Simulation summary

Q: What does r²SCAN give for chlorine substituting for oxygen (Cl(O)) (next to 2 Si) in V2Si2O7 in Fd-3m, No. 227 (1 in 28)?
A: The total spin moment ms of the cell is 17 μB and the maximum site-projected spin moment is 1.965 μB.

Q: What does optPBE-vdW give for a neutral hafnium vacancy (VHf) in Hf2TaGe6 in C222, No. 21 (36-atom cell)?
A: The D(E) averaged from about 0.4 eV below to about 0.4 eV above EF is 0.353 states/eV per atom.

Q: What does r²SCAN+SOC give for a (110)-oriented surface of Pt5Au in P4/mmm, No. 123 (5.9 Å film)?
A: The work function is 5.57 eV.

Q: What does SG4 give for a (110)-oriented surface of ScNi5Al4 in P4/mmm, No. 123 (6.1 Å film) (remark: doubtful: it includes the strain energy of another functional's geometry)?
A: The E_surf is 1.76 J m⁻².

Task: estimate the HSE result for a (11-20) thin film of ScInAl (about 14 Å thick).
Answer: calculated electronic band gap 0.00 eV

Task: estimate the MACE-MPA-0 (machine-learned potential) result for a neutral Ni vacancy (next to 6 Cu, 2 Ga and 4 Ni) in Ni3Cu2Ga in Cmmm (36-atom cell, from the pure elements).
Answer: formation enthalpy 1.17 eV

Task: estimate the PBEsol0 result for Cd6Zn2S2AsSe5 in Pm, No. 6 (close pair).
Answer: calculated electronic gap between occupied and empty levels 0.000 eV

Q: What does HISS give for the (100) surface of In4GeS3 in Pmmn (5.5 Å film) (remark: doubtful: this k-mesh is coarse for a metal)?
A: The E_vac − E_VBM is 5.09 eV.

Task: estimate the HSEsol result for a (110)-oriented surface of Rh3Cu7 in C2/m, No. 12 (14.1 Å film).
Answer: calculated electronic band gap 0.00 eV

Task: estimate the rev-vdW-DF2 result for ordered WS1.5Te0.5 in P2/m, No. 10.
Answer: incompressibility 55 GPa

Q: What does r²SCAN give for scandium substituting for zinc (ScZn) in kesterite Cu2ZnGeTe4 (1 in 4)?
A: The ΔE_sub is -0.99 eV.

Task: estimate the SCAN result for a (010)-oriented surface of LiTaO3 (lithium tantalate) in Cmcm, No. 63 (11.3 Å film).
Answer: work function 5.55 eV

Q: What does HLE17 give for Rb3LuSc2Po6 in C2/m, No. 12?
A: The calculated electronic band gap is 1.16 eV.

Q: What does r²SCAN give for BaLaMn2S5 in P4/mmm, No. 123 (remark: not the ground state)?
A: The D(E) averaged from about 0.4 eV below to about 0.4 eV above EF is 0.153 states/eV per atom, the spin polarization P close to the Fermi level is 97.60 % and the maximum site-projected spin moment is 4.073 μB.

Q: What does HSE give for rhodium substituting for iron (RhFe) (site 1 of 2) in 6H-BaFeO3 (1 in 6) (remark: doubtful: the cell isn't fully relaxed)?
A: The D(E) averaged from about 0.4 eV below to about 0.4 eV above EF is 0.067 states/eV per atom, the spin polarization P close to the Fermi level is -85.61 %, the total spin moment ms of the cell is 23 μB and the maximum site-projected spin moment is 4.080 μB.

Task: estimate the GGA-PBEsol result for a (11-20)-oriented surface of Na2LiCoH6 in P-3m1, No. 164 (5.0 Å film).
Answer: calculated Eg (direct) 1.926 eV